| crystal | case | method | remark | energy of the proposed path's top above the adsorbed reactant [eV] |
|---|---|---|---|---|
| MoOCl4* → MoCl4* + O* on Cl-precovered, Si-terminated tetragonal MoSi2(112) (6.5 Cl/nm²) | surface cell area 1.24 nm² | rev-vdW-DF2 | this method missed its lab check on clean surfaces' barriers; the surface itself rearranges; the layer rearranges into a higher form than its reference, and a lower one may exist; an adsorbed state may be short-lived; may include a further rebuilding of the surface; the barrier may be far too high, as the top wasn't joined to the reactant; no saddle, as the path falls straight to the products | 0.50 |